Computed values

- cubic K2SiF6(110) surface, 5.8 Å thin film: GGA-PBE mean nearest-neighbour (NN) spacing 1.951 Å, distance between the top and bottom atomic planes of the slab 5.038 Å, smallest interatomic separation 1.706 Å